β-Si3N4(0001) with surface densities of 6.0 NH2/nm² and 6.0 NH/nm², etch step (*N)2(*NH)Si(NH2) + HF(g) + HF(g) → (*N)(*NH)SiF(NH2) + *NH + HF(g) (HF breaking the Si-N back bond (to *N), with a second HF as the proton's relay), 1.50 nm² supercell
functional: transition-state theory on r²SCAN+rVV10
remark: this method missed its lab check on barriers; a higher saddle may lie on the way; the products lie above the transition state; the saddle covers only a later part of the step
base-10 logarithm of the forward rate constant in s⁻¹ at 25 °C, with the adsorbed state as the initial state: -19.9
base-10 logarithm of the forward rate constant in s⁻¹ at 250 °C, with the adsorbed state as the initial state: -6.0
base-10 logarithm of the forward rate constant in s⁻¹ at 600 °C, with the adsorbed state as the initial state: 1.4